Computed values

With PBEsol, we obtain for orthorhombic Rb₃NbS₂Te₂ in Fmm2 (remark: doubtful) a hole effective mass m_h* harmonically averaged over directions of 0.949 mₑ.

Calculations on P substituting for O (site 1 of 2) in RuC4O4 in Ibam (1 in 16) with MS-PBEl (remark: doubtful: it includes the strain energy of another functional's geometry) yield a substitution energy of 4.72 eV.